Simulation summary

r2SCAN predicts that ScTiB4 (P6/mmm) has a line resistivity at 8 nm linewidth and 300 K (square cross-section, r2SCAN) of 18.1 micro-ohm cm.

PBEsol gives PtThSi (P6$_3$mc, hexagonal) a cell volume per atom of 21 Å³ per atom.

r²SCAN+rVV10 gives KI2O5F (Pc) a hydrostatic piezoelectric strain constant of 16.2 pC/N, a maximum shear piezoelectric coefficient of 52.4 pC/N and a maximum thickness-shear mode (TSM) coupling k² of 19.9 %.

BEEF-vdW, at 0 K, by one route predicts that Ca$_2$SrC$_3$S (P2$_1$, monoclinic) has a spontaneous polarization P$_s$ of 4.9 μC/cm2.